compound & case & theory & remark & +3/+1 CTL referenced to the VBM of amorphous ZrO$_{2}$ [eV] \\
\hline
an O vacancy with added H near the interface of amorphous ZrO2 on amorphous SiO2 & 1.2 Å into the amorphous ZrO2 from interface 1 & HISS & one site in one model; the passivant doesn't stay bonded at the defect; includes a wider rearrangement of the stack; an unsure charge correction; its depth differs with its charge; the same calculation in HSE06 missed its lab check & 4.29 \\